DFT results

Task: estimate the PBEsol+D3 result for a (10-10)-oriented surface of InAlO3 (space group P6_3/mmc, No. 194) (t_film = 11.3 Å).
Answer: theoretical electronic band gap 1.30 eV

Task: estimate the HSE06@PBE result for a (11-20)-oriented surface of Mg3SSeTe (space group P3m1, No. 156) (t_film = 6.4 Å).
Answer: theoretical electronic band gap 3.15 eV

Task: estimate the DFT-r2SCAN result for a (11-20)-oriented surface of ordered Hg0.5Zn0.5S0.5Se0.5 (space group R3m, No. 160) (t_film = 12.2 Å).
Answer: theoretical electronic band gap 1.31 eV

Q: What does HSE06+D3(BJ) give for In9AlGa2As12 (space group Cm, No. 8)?
A: The theoretical electronic band gap is 0.31 eV.

Q: What does HSE06@PBE give for ordered In0.5Al0.5N (space group I-42d, No. 122)?
A: The theoretical electronic band gap is 2.50 eV.
When In0.5Al0.5N (alloy, wurtzite, P63mc) is measured, the optical gap is 2.56 eV (film, sputtered on sapphire, degenerate n-type 10^20-10^21 cm-3, Burstein-Moss shifted).

Q: What does DFT-PBEsol give for the (100) surface of Os4Cd3Si3 (space group C2/m) (21.0 Å film)?
A: The theoretical electronic band gap is 0.00 eV.

Q: What does WC give for ordered MgIn2Sb0.75As0.25 (space group Cm, No. 8)?
A: The theoretical electronic band gap is 0.00 eV.

Task: estimate the HSE06@PBE result for a (110)-oriented surface of Pb3SSeTe (space group I4mm, No. 107) (t_film = 9.3 Å).
Answer: theoretical electronic band gap 1.11 eV